At the DFT-LDA level, Sn3SSe2(10-10) surface (space group P-3m1) (thickness t = 10.8 Å) (remark: doubtful: it includes the strain energy of another functional's geometry) shows a surface formation energy of 0.49 J/m2. According to r²SCAN, monoclinic HfO2(001) surface (thickness t = 5.3 Å) has an IP of 7.38 eV.